Computed values

DFT (r2SCAN) run on Sn2PNCl2, free-standing 2D crystal finished: computed band gap = 1.0 eV
SCAN run on HfRu3 (Pm-3m) (remark: doubtful) finished: magnetic moment per atom = 0.0 μ_B/atom
HSE06@PBE run on CO2 (C2/c) finished: computed band gap = 9.3 eV
DFT-PBEsol run on HfNbCN (R3m) finished: average DOS within approximately ±0.2 eV of the Fermi level = 0.326 states/eV per atom, mean carrier speed at the Fermi energy = 6.881 10⁵ m/s, ħω_p (directional average) = 6.474 eV, intraband plasma energy for polarisation parallel to the basal plane = 7.055 eV, c-axis unscreened plasma energy = 5.118 eV, directionally averaged resistivity–mean free path product = 9.075 10⁻¹⁶ Ω m²